DFT results

We ran r2SCAN ΔSCF on C on O's site in monoclinic ZrO2 (P21/c) (charge -2, on the O site with 4 Zr at 2.15 to 2.27 Å, atom: Zr with 6 O at 2.09 to 2.30 Å and 1 C at 2.12 Å, 2.1 Å from the defect) (remark: such values missed their lab check, which had only other elements) and found that its core-level Zr 3d binding-energy shift (relative to the perfect crystal) is -1.50 eV, its initial-state part of the Zr 3d shift (relative to the perfect crystal) is -1.12 eV and its final-state (screening) part of the Zr 3d shift (relative to the perfect crystal) is -0.38 eV.
We ran PBEsol ΔSCF on HSE06 geometries on a Zr atom (bonded to 6 O at 2.03 to 2.23 Å; 2.5 Å from the defect's centre; 1.0 Å into the orthorhombic Hf0.5Zr0.5O2 from the interface) at an O vacancy (charge 0; 0.3 Å into the orthorhombic Hf0.5Zr0.5O2 from the interface) in a stack of orthorhombic Hf0.5Zr0.5O2(100) film on an amorphous SiO2 substrate (remark: atoms' shifts narrowly missed their lab check; one small model of the interface; the alloy is an ordered stand-in) and found that its core-level Zr 3d binding-energy shift (relative to the same atom without the defect) is -0.31 eV, its initial-state part of the Zr 3d shift (relative to the same atom without the defect) is -0.28 eV and its final-state (screening) part of the Zr 3d shift (relative to the same atom without the defect) is -0.03 eV.
When a Zr atom (bonded to 4 O at 1.93 to 2.14 Å and 2 Pt at 2.78 to 2.93 Å; 2.3 Å into the amorphous ZrO2 from the electrode's outer plane) in a stack of Pt(111)/a-ZrO2/Pt(111) is calculated with LAK ΔSCF on r2SCAN geometries (remark: atoms' shifts narrowly missed their lab check; one small model of the interface; the shift's zero is unsure by a few tenths of an eV), the core-level Zr 3d binding-energy shift (relative to the mean line 3 to 5.5 Å from the metal in the amorphous ZrO2) is -0.75 eV.
We ran r2SCAN ΔSCF on a v_{Zr} center in HfZrO4 (hafnium zirconate) (Pc) (polar orthorhombic phase, Hf and Zr in alternate (001) planes, charge -4, atom: Zr with 7 O at 1.92 to 2.31 Å, 3.7 Å from the defect) (remark: such values missed their lab check, which had only other elements) and found that its core-level Zr 3d binding-energy shift (relative to the perfect crystal) is -0.85 eV, its initial-state part of the Zr 3d shift (relative to the perfect crystal) is -0.86 eV and its final-state (screening) part of the Zr 3d shift (relative to the perfect crystal) is 0.01 eV.
When a Zr atom (bonded to 7 O at 2.04 to 2.36 Å; 0.3 Å into the amorphous ZrO2 from the interface) in a stack of amorphous ZrO2 on amorphous SiO2 is calculated with HSE06 ΔSCF (remark: atoms' shifts narrowly missed their lab check; one small model of the interface), the core-level Zr 3d binding-energy shift (relative to the mean line inside the amorphous ZrO2) is 0.77 eV.
We ran PBEsol ΔSCF on r2SCAN geometries on a Zr atom (bonded to 7 O at 2.07 to 2.32 Å; 3.7 Å into the amorphous ZrO2 from the electrode's outer plane) in a stack of amorphous ZrO2 film with TiN(001) top and bottom electrodes and 5.2 × 10¹⁴ cm⁻² of extra oxygen (remark: atoms' shifts narrowly missed their lab check; one small model of the interface; the shift's zero is unsure by a few tenths of an eV) and found that its core-level Zr 3d binding-energy shift (relative to the mean line 3 to 5.5 Å from the metal in the amorphous ZrO2) is -0.04 eV, its initial-state part of the Zr 3d shift (relative to the mean line 3 to 5.5 Å from the metal in the amorphous ZrO2) is 0.03 eV and its final-state (screening) part of the Zr 3d shift (relative to the mean line 3 to 5.5 Å from the metal in the amorphous ZrO2) is -0.07 eV.
When the (P_{Si}–Zr_{Si}) defect complex in low quartz (silicon(IV) oxide) (charge +1, atom: Zr with 4 O at 1.91 to 2.03 Å, part of the defect) is calculated with HSE06 ΔSCF on r2SCAN geometries (remark: such values missed their lab check, which had only other elements), the core-level Zr 3d binding-energy shift (relative to Zr on Si's site at charge 0) is 1.25 eV.
We ran r2SCAN ΔSCF on a Zr atom (bonded to 7 O at 2.08 to 2.25 Å and 1 H at 2.38 Å; bonded to the added H; 2.7 Å into the orthorhombic Hf0.5Zr0.5O2 from the electrode's outer plane that the polarization points towards) at interstitial H (0.4 Å outside the electrode's outer plane that the polarization points towards) in a stack of orthorhombic Hf0.5Zr0.5O2 MIM structure (W(001) electrodes, O excess of 6.0 atoms/nm²) (remark: atoms' shifts narrowly missed their lab check; one small model of the interface; the stack has a lower, rebuilt form; without the defect, a final state screened by an electron from the metal, up to 1 eV under the poorly screened one; a final state screened by an electron from the metal, up to 1 eV under the poorly screened one) and found that its core-level Zr 3d binding-energy shift (relative to the same atom without the defect) is 0.27 eV.
We ran r2SCAN ΔSCF on HSE06 geometries on a Zr atom (bonded to 7 O at 2.06 to 2.34 Å; 4.1 Å into the orthorhombic Hf0.5Zr0.5O2 from the interface) in a stack of orthorhombic Hf0.5Zr0.5O2(100) film on an amorphous Al2O3 substrate (remark: atoms' shifts narrowly missed their lab check; one small model of the interface; the alloy is an ordered stand-in) and found that its core-level Zr 3d binding-energy shift (relative to the mean line inside the orthorhombic Hf0.5Zr0.5O2) is 0.17 eV.
When a Zr atom (bonded to 6 O at 1.95 to 2.49 Å; 0.8 Å into the amorphous SiO2 from the SiO2/ZrO2 interface nearest the channel's lower face) in a stack of ZrO2/SiO2 (IL)/Si(001) is calculated with r2SCAN ΔSCF on HSE06 geometries (remark: atoms' shifts narrowly missed their lab check; one small model of the interface; a final state kept from drawing electrons into an empty level; includes this model's interface dipole), the core-level Zr 3d binding-energy shift (relative to the mean line inside the amorphous ZrO2) is 0.52 eV.
We ran LAK ΔSCF on r2SCAN geometries on a Zr atom (bonded to 1 H at 1.91 Å and 7 O at 2.11 to 2.44 Å; bonded to the added H; 2.8 Å into the orthorhombic Hf0.5Zr0.5O2 from the electrode's outer plane that the polarization points away from) at interstitial H (2.2 Å into the orthorhombic Hf0.5Zr0.5O2 from the electrode's outer plane that the polarization points away from) in a stack of orthorhombic-phase Hf0.5Zr0.5O2 with TiN(111) top and bottom electrodes and 5.6 O atoms added per nm² (remark: atoms' shifts narrowly missed their lab check; one small model of the interface; the oxide has a head-to-head domain wall; without the defect, a final state screened by an electron from the metal, up to 1 eV under the poorly screened one; a final state screened by an electron from the metal, up to 1 eV under the poorly screened one) and found that its core-level Zr 3d binding-energy shift (relative to the same atom without the defect) is -0.23 eV.
When a Zr atom (bonded to 6 O at 1.98 to 2.23 Å; 2.8 Å from the defect's centre; 1.1 Å into the amorphous ZrO2 from the interface) at interstitial H (charge +1; at the interface) in a stack of non-crystalline ZrO2 layer over a non-crystalline Al2O3 underlayer is calculated with r2SCAN ΔSCF on HSE06 geometries (remark: atoms' shifts narrowly missed their lab check; one small model of the interface), the core-level Zr 3d binding-energy shift (relative to the mean line inside the amorphous ZrO2 without the defect) is 0.51 eV.